| Formula | Symmetry | System | Theory | Remark | Result | lab value |
|---|---|---|---|---|---|---|
| tetragonal CuSe (copper(II) selenide) | P4/nmm | -0.75% uniaxial deformation along [100] | LDA | - | electronic density of states near the Fermi level (within about 0.2 eV) 0.669 states/eV per atom; average band velocity magnitude at EF 4.815 10⁵ m/s | - |
| B2 ZnY | - | +1% (111) biaxial strain | r2SCAN | - | electronic density of states near the Fermi level (within about 0.2 eV) 0.910 states/eV per atom; average band velocity magnitude at EF 3.836 10⁵ m/s; strain energy 1.992 meV/atom; ⟨σ∥⟩ (tension positive) 1.417 GPa | - |
| hexagonal SbNbP2Br2 | P-6m2 | - | PBE+D3(BJ) | - | electronic density of states near the Fermi level (within about 0.2 eV) 0.571 states/eV per atom | - |
| trigonal VZrHfS6 | P3m1 | keeping the HfZrVSe6 lattice | PBEsol | - | electronic density of states near the Fermi level (within about 0.2 eV) 0.366 states/eV per atom; degree of spin polarisation around EF 90.55 %; maximum local spin moment 1.352 μB | - |
| TiNiCoAl | P4mm | on the lattice of TiRhCoAl | rSCAN | - | electronic density of states near the Fermi level (within about 0.2 eV) 0.440 states/eV per atom; average band velocity magnitude at EF 4.229 10⁵ m/s; degree of spin polarisation around EF 34.54 %; maximum local spin moment 1.309 μB | - |
| RuNiGaAl | P4mm | -3% biaxial strain in the (001) plane | PBEsol | - | electronic density of states near the Fermi level (within about 0.2 eV) 0.370 states/eV per atom; average band velocity magnitude at EF 5.203 10⁵ m/s; strain energy 22.93 meV/atom; ⟨σ∥⟩ (tension positive) -9.772 GPa | - |
| tetragonal PbCdSe2 | P4mm | - | rVV10 | - | electronic density of states near the Fermi level (within about 0.2 eV) 0.181 states/eV per atom; average band velocity magnitude at EF 5.246 10⁵ m/s | - |
| orthorhombic AlGaNP | Pmm2 | - | LDA | doubtful | electronic density of states near the Fermi level (within about 0.2 eV) 0.045 states/eV per atom | - |
| trigonal YSc2N3 | P-3m1 | - | LDA | - | electronic density of states near the Fermi level (within about 0.2 eV) 0.031 states/eV per atom | - |
| hexagonal ordered Hf0.5Zr0.5N | P-6m2 | - | LAK | - | electronic density of states near the Fermi level (within about 0.2 eV) 0.257 states/eV per atom | - |
| orthorhombic ordered Zr0.5Hf0.5Si | Pmmm | - | PBE | - | electronic density of states near the Fermi level (within about 0.2 eV) 0.443 states/eV per atom; average band velocity magnitude at EF 4.424 10⁵ m/s | - |
| tetragonal FeNi3 | I4/mmm | - | revPBE | - | electronic density of states near the Fermi level (within about 0.2 eV) 0.962 states/eV per atom; average band velocity magnitude at EF 2.444 10⁵ m/s; degree of spin polarisation around EF -68.57 %; maximum local spin moment 2.745 μB | FeNi3 (Pm-3m): ordered moment = 3 μB (for Fe, ordered alloy, approximate value, neutron scattering) |
| NaPb | P4/mmm | - | r2SCAN | - | electronic density of states near the Fermi level (within about 0.2 eV) 0.440 states/eV per atom; average band velocity magnitude at EF 10.69 10⁵ m/s | - |
| tetragonal SnIn2Ag2Sb | P-4m2 | - | RPBE | - | electronic density of states near the Fermi level (within about 0.2 eV) 0.405 states/eV per atom | - |
| tetragonal SnCuAg | I4mm | - | PBEsol | - | electronic density of states near the Fermi level (within about 0.2 eV) 0.283 states/eV per atom; average band velocity magnitude at EF 10.51 10⁵ m/s | - |
| C54 TiGe2 | Fddd | -2.25% biaxial strain in the (001) plane, other dimensions held | LDA | - | electronic density of states near the Fermi level (within about 0.2 eV) 0.369 states/eV per atom | - |
| trigonal Sb2GaP3 | P3m1 | keeping the In2GaP3 lattice | SCAN | - | electronic density of states near the Fermi level (within about 0.2 eV) 0.472 states/eV per atom | - |
| cubic Te (tellurium) | Pm-3m | -1% (001) biaxial strain | WC | - | electronic density of states near the Fermi level (within about 0.2 eV) 0.538 states/eV per atom; average band velocity magnitude at EF 16.14 10⁵ m/s | - |
| tetragonal SnPbLa2O6 | P4/mmm | - | r2SCAN | doubtful: the average over energy may be far from the value at the Fermi level itself, and can even change the other way | electronic density of states near the Fermi level (within about 0.2 eV) 1.535 states/eV per atom | - |
| rock-salt ScN | Fm-3m | -3.6% uniaxial strain along [110], other dimensions held | RPBE | - | electronic density of states near the Fermi level (within about 0.2 eV) 0.022 states/eV per atom; strain energy 20.49 meV/atom; uniaxial stress (tension positive) -15.68 GPa | - |
| trigonal ordered ZrGe0.75Sn0.25 | P3m1 | +2.4% (0001) biaxial strain | r2SCAN | - | electronic density of states near the Fermi level (within about 0.2 eV) 0.599 states/eV per atom | - |
| trigonal Sn2Cd2S3Te | P3m1 | - | r2SCAN | - | electronic density of states near the Fermi level (within about 0.2 eV) 0.048 states/eV per atom | - |
| hexagonal close-packed calcium | - | relaxed from Cmcm | PBEsol | - | electronic density of states near the Fermi level (within about 0.2 eV) 1.182 states/eV per atom; direction-averaged ωp 3.195 eV; in-plane Drude plasma frequency 2.844 eV; bare c-axis plasma frequency ωp,c 3.801 eV; ρ × λ (directional average) 21.93 10⁻¹⁶ Ω m²; in-plane ρ0 × λ (⊥ c) 27.16 10⁻¹⁶ Ω m² | - |
| orthorhombic CrBiS2Br2 | Pmm2 | - | r2SCAN | - | electronic density of states near the Fermi level (within about 0.2 eV) 0.173 states/eV per atom; degree of spin polarisation around EF 99.36 %; maximum local spin moment 3.125 μB | - |